Formula; Symmetry; Case; Method; Remark; Result
CeRuSbO; P4/nmm; on the lattice of CeRuAsO; MS1; -; "electronic density of states near the Fermi level (within about 0.2 eV) 0.786 states/eV per atom; electron spin polarization in an energy window around EF 55.72 %; maximum local spin moment 0.603 Bohr magnetons"
Al₂Ir₂Fe₂MnTi; P4̄m2, tetragonal; -; rSCAN; -; "electronic density of states near the Fermi level (within about 0.2 eV) 0.341 states/eV per atom; electron spin polarization in an energy window around EF 30.67 %; maximum local spin moment 3.262 Bohr magnetons"
IrRh7; Fm-3m; -; BLYP; -; electronic density of states near the Fermi level (within about 0.2 eV) 1.545 states/eV per atom
InNiLi₂; F4̄3m, cubic; on the lattice of Li2PtIn; WC; -; "electronic density of states near the Fermi level (within about 0.2 eV) 0.499 states/eV per atom; average Fermi velocity 6.434 10⁵ m/s; maximum local spin moment 0.000 Bohr magnetons"
RhFe₄Cr; F4̄3m, cubic; +0.75% biaxial strain in the (001) plane; r2SCAN; -; "electronic density of states near the Fermi level (within about 0.2 eV) 0.941 states/eV per atom; electron spin polarization in an energy window around EF 70.30 %; maximum local spin moment 3.210 Bohr magnetons"
Nb₃TiSi₂Sn₂; P3m1, trigonal; -; PBEsol+SOC; -; electronic density of states near the Fermi level (within about 0.2 eV) 0.440 states/eV per atom
Sc₄GaC₂Bi; P6̄m2, hexagonal; on the lattice of Sc4GaC2Sb; HSE06; -; "electronic density of states near the Fermi level (within about 0.2 eV) 0.214 states/eV per atom; isotropic shear modulus μ (Hill approximation) 70.40 GPa; Hill-averaged Young's modulus 173.7 GPa; elastic stiffness constant C11 220.0 GPa; elastic stiffness constant C12 73.35 GPa; elastic stiffness constant C13 44.92 GPa"
Mo2IrCo; P4/mmm; -; r²SCAN+rVV10; -; "electronic density of states near the Fermi level (within about 0.2 eV) 0.525 states/eV per atom; average Fermi velocity 6.119 10⁵ m/s"
ZnCuYGe₂; I4mm, tetragonal; -; r2SCAN; -; electronic density of states near the Fermi level (within about 0.2 eV) 0.267 states/eV per atom
ReKF₆; Fm3̄m, cubic; -; PBEsol; doubtful: the average over energy may be far from the value at the Fermi level itself, and can even change the other way; electronic density of states near the Fermi level (within about 0.2 eV) 1.020 states/eV per atom
Ga₅Co₄Rh; P4/mmm, tetragonal; +1% uniaxial strain along [001]; BEEF-vdW; -; "electronic density of states near the Fermi level (within about 0.2 eV) 0.525 states/eV per atom; electron spin polarization in an energy window around EF 32.20 %; maximum local spin moment 0.291 Bohr magnetons"
IrRh₄Mo₃; Cmm2, orthorhombic; -; HSE06; -; electronic density of states near the Fermi level (within about 0.2 eV) 0.676 states/eV per atom
InRu₅Hf₄; P4/mmm, tetragonal; -; HSE06; -; "electronic density of states near the Fermi level (within about 0.2 eV) 0.175 states/eV per atom; isotropic shear modulus μ (Hill approximation) 113.3 GPa; Hill-averaged Young's modulus 287.4 GPa; elastic stiffness constant C11 401.4 GPa; elastic stiffness constant C12 117.5 GPa; elastic stiffness constant C13 111.8 GPa"
Ta5CN4; R-3m; -; SOGGA11; -; electronic density of states near the Fermi level (within about 0.2 eV) 0.352 states/eV per atom
LaCoSiP; P4/nmm; on the lattice of LaIrSiP; PBEsol; -; "electronic density of states near the Fermi level (within about 0.2 eV) 0.558 states/eV per atom; electron spin polarization in an energy window around EF 24.36 %; isotropic shear modulus μ (Hill approximation) 44.40 GPa; Hill-averaged Young's modulus 109.7 GPa; elastic stiffness constant C11 156.9 GPa; elastic stiffness constant C12 43.92 GPa"
Ti2CuAl; P21/m; +1.2% uniaxial strain along [100]; vdW-DF; -; electronic density of states near the Fermi level (within about 0.2 eV) 0.763 states/eV per atom
CuSc₂GeO₅; P3m1, trigonal; -; BEEF-vdW; -; "electronic density of states near the Fermi level (within about 0.2 eV) 0.403 states/eV per atom; electron spin polarization in an energy window around EF -8.53 %; maximum local spin moment 0.313 Bohr magnetons"
Ni₃Co₃FeMn; Amm2, orthorhombic; -; PBEsol; -; "electronic density of states near the Fermi level (within about 0.2 eV) 1.235 states/eV per atom; electron spin polarization in an energy window around EF -6.78 %; maximum local spin moment 2.635 Bohr magnetons"
GaW₄GeC₂; P6̄m2, hexagonal; -; AM05; -; electronic density of states near the Fermi level (within about 0.2 eV) 0.464 states/eV per atom
BiSr₃O₆; R3̄, rhombohedral; +1% uniaxial strain along [0001]; r2SCAN; doubtful: the average over energy may be far from the value at the Fermi level itself, and can even change the other way; electronic density of states near the Fermi level (within about 0.2 eV) 1.175 states/eV per atom
In₂Au₄Ca; I4/mmm, tetragonal; -1% biaxial strain in the (100) plane; HSE06; -; electronic density of states near the Fermi level (within about 0.2 eV) 0.254 states/eV per atom
Pd3TeSSe4; P3m1; +1.5% biaxial strain in the (0001) plane; r2SCAN; -; electronic density of states near the Fermi level (within about 0.2 eV) 0.419 states/eV per atom
Pb₅Pt₂; R3̄m, rhombohedral; on the lattice of Pt2Sn5; r2SCAN; -; "electronic density of states near the Fermi level (within about 0.2 eV) 0.406 states/eV per atom; isotropic shear modulus μ (Hill approximation) 25.94 GPa; Hill-averaged Young's modulus 72.87 GPa; elastic stiffness constant C11 158.6 GPa; elastic stiffness constant C12 116.0 GPa; elastic stiffness constant C13 108.1 GPa"
InGeP; P6₃mc, hexagonal; -; HSE06; -; electronic density of states near the Fermi level (within about 0.2 eV) 0.350 states/eV per atom
ZrRuSi; P-62m; +1.2% shear strain between [1-100] and [0001]; LDA; -; electronic density of states near the Fermi level (within about 0.2 eV) 0.472 states/eV per atom
CoAuSn; I4/mmm; at 3 GPa; r2SCAN; -; electronic density of states near the Fermi level (within about 0.2 eV) 0.681 states/eV per atom
Ag₂CaGe₂; I4/mmm, tetragonal; +3% biaxial strain in the (001) plane; TM; doubtful: the cell isn't fully relaxed; "electronic density of states near the Fermi level (within about 0.2 eV) 0.300 states/eV per atom; E_strained − E_unstrained 11.35 meV/atom; average in-plane stress (tensile positive) 2.650 GPa"
manganese tetraboride; Pnnm, orthorhombic; +2% biaxial strain in the (100) plane; PBEsol; -; "electronic density of states near the Fermi level (within about 0.2 eV) 0.172 states/eV per atom; electron spin polarization in an energy window around EF -21.94 %; maximum local spin moment 0.586 Bohr magnetons; E_strained − E_unstrained 11.97 meV/atom; average in-plane stress (tensile positive) 14.31 GPa"
1T-vanadium ditelluride; P3̄m1, trigonal; -; LDA+SOC; -; "electronic density of states near the Fermi level (within about 0.2 eV) 0.901 states/eV per atom; maximum local spin moment 0.384 Bohr magnetons; maximum absolute local orbital moment 0.000 Bohr magnetons"
Mg2CdGeSe4; Cm; -; r2SCAN; -; electronic density of states near the Fermi level (within about 0.2 eV) 0.021 states/eV per atom
Nb₂Se₃; P2₁/m, monoclinic; +2.4% biaxial strain in the (100) plane; r²SCAN+SOC; -; electronic density of states near the Fermi level (within about 0.2 eV) 0.491 states/eV per atom
LaO₂; I4₁/amd, tetragonal; -; WC; doubtful: a missing or small moment may come from starting with too little spin, or none; "electronic density of states near the Fermi level (within about 0.2 eV) 1.719 states/eV per atom; total-energy difference E − E_C2/m 546.5 meV/atom"